{"formula": "In4AuSb5", "sg": "R3m, No. 160", "xc": "DFT (r2SCAN)", "cell volume per atom [Å3/atom]": 33.8}